[HSE06 on r2SCAN+rVV10 geometries] t-HfO₂ (space group P42/nmc) co-doped with 3.12% La and 3.12% Y on cation sites plus 1.56% compensating V_O per O site, stress-free, one quasi-random Hf30LaYO63 cell (remark: the same calculation in r2SCAN+rVV10 missed its lab check; the tetragonal cell is distorted, and is tetragonal only on average): E − E_Pca2_1 = 17.8 meV per formula unit
[DFT-r2SCAN] a-Ga-Zn-O (cation ratio Ga:Zn = 1:2), O atom (bonded to 1 Ga and 2 Zn; 3.08 Å from the defect) at interstitial H (charge -1; as H on metal; nearest metals Zn at 1.6 Å, Zn at 1.6 Å, Ga at 3.0 Å, Zn at 3.5 Å and Zn at 3.6 Å) (remark: such values missed their lab check; a learned potential made the glass; usually not the lowest form at this charge; includes a lasting rearrangement of the glass): C_Q(¹⁷O) = 4.65 MHz, EFG tensor asymmetry = 0.52
[DFT-HSE06] rhombohedral BaTiO3 in R3m, interstitial Co (remark: a lower state may be missing; not converged with the cell's size; less sure for a partly filled d or f shell; a charge may not be stable; the carriers may be the host's own; the host's gap is unsure; this method missed its lab check): (0/-1) defect level above the top of the valence band = 3.66 eV, (0/-1) defect level below the bottom of the conduction band = 0.50 eV
[rev-vdW-DF2] N in a subsurface interstitial site of stepped Ir(211), the most weakly bound atom of an adsorbed layer of 9.6 N atoms/nm² (7 per cell), with the others left on the surface, most stable site 2.15 to 4.3 Å deep: maximum displacement d_max of any host atom in response to all N in the supercell = 1.06 angstrom, E_strain of the host lattice (whole cell, due to all N atoms) = 4.46 eV
[HSE06-D3(BJ)//r2SCAN+rVV10] β-Si3N4(0001) with 6.0 Si-H and 6.0 NH per nm², etch step (*N)2(*NH)SiH + H2O(g) → (*N)2SiH(OH)···*NH2 (H2O adding across the Si-N back bond (to *NH)), 1.50 nm² cell: computed E_gap (thin slab, incl. surface states, before reaction) = 4.91 eV, slab HOMO energy vs. vacuum before the reaction step = -5.74 eV, slab LUMO energy vs. vacuum before the reaction step = -0.83 eV, computed HOMO–LUMO gap of the thin slab at the transition state, including surface states = 4.99 eV, computed Eg of the thin slab with adsorbed products, surface states included = 4.96 eV
[PBE0-D3(BJ)/SMD//B3LYP-D4 with no outer waters] aqueous conversion of [Hf(C3H6NO3)(OH)3(H2O)] (distorted octahedral, singlet, ligand bound by 1 alcohol O and 1 carboxyl O, protonated at amine N) to [Hf(C3H5NO3)(OH)2(H2O)2] (capped octahedral, singlet, ligand bound by 1 alcohol O, 1 amine N and 1 carboxyl O), balanced by liquid water; ligand, in any protonation state: L-serinate (remark: not checked against measurements): Gibbs energy change under standard-state conditions at 25 °C = -1.2 kJ/mol
[DFT-HSE06] Si on Hf's site near the interface of amorphous HfO2 on amorphous In3GaZn2O8, 0.2 Å into the amorphous In3GaZn2O8 from interface 1, at a site bonded to 6 O (remark: one site in one model; this method missed its lab check): A_iso(17O) of the atom with the highest spin population, q = +1 = -57.1 MHz
[DFT-r2SCAN] InAlP2 (P-4m2) with C on 3.12% of the In sites (3.4×10²⁰ cm⁻³), ordered alloy, periodic array of neutral dopants, at the undoped r2SCAN lattice, site symmetry m (remark: not checked against measurements; another form is close in energy, and other methods may prefer it): mean C nearest-neighbour bond length = 2.177 angstrom, shortest bond length around C = 1.878 angstrom, maximum C–ligand bond length = 3.056 angstrom, off-site displacement of the carbon atom = 0.66 angstrom, net magnetic moment per dopant = 1 μ_B, average nearest-neighbor distance of the replaced atom in the undoped crystal = 2.538 angstrom
[r2SCAN+rVV10] amorphous InGaZnO4 with 6.9 OH per nm², band of the Mo-O stretch of O bonded to Ga and Mo (mixed with the Ga-O stretch of O bonded to Ga and Mo; one mode per cell) at the reacting site after the step O-H* + MoO2Cl2 → O-MoO2Cl* + HCl, 1.2 nm² cell (remark: such values missed their lab check in r2SCAN+rVV10; one small patch, and a learned potential made the glass; the product may have lower forms): harmonic vibrational frequency = 842 1/cm
[harmonic transition-state theory on RPBE//rev-vdW-DF2] reaction Ru(dmpd)2* → Ru(dmpd)* + dmpd* on Ru(0001) precovered with 7.5 NH per nm², 1.59 nm² cell, dmpd: 2,4-dimethylpentadienyl (remark: the layer has a lower arrangement that the search missed; the saddle has no imaginary mode on a rigid slab; the saddle is mainly another motion than the bond's breaking; may be too fast, as any rise to the separated fragments isn't counted; the reactant is unbound in this method, so this means little): base-10 logarithm of the forward reaction rate constant in s⁻¹ at 200 °C = -20.2, base-10 logarithm of the forward reaction rate constant in s⁻¹ at 300 °C = -14.6, base-10 logarithm of the forward reaction rate constant in s⁻¹ at 400 °C = -10.7
[r2SCAN+rVV10] H-passivated Si(001)-(2×1) with −1.5% biaxial in-plane strain, neutral Bi atom on Si's site, 2.29 nm² cell: mean Bi–host bond length in the ninth atomic layer = 2.61 angstrom, mean bond length of Bi to its host neighbors in the outermost layer, with that site's H taken off = 2.70 angstrom
[r2SCAN+rVV10//rev-vdW-DF2] atomic H adsorbed on Ru/Si-terminated CsCl-type RuSi(110) precovered with 10.3 Si per nm², 0.97 nm² cell (remark: the same calculation in rev-vdW-DF2 missed its lab check on clean surfaces): reaction energy of formation from gaseous H₂ = -0.45 eV, change in adsorption energy relative to the clean surface (positive = weaker binding) = -0.17 eV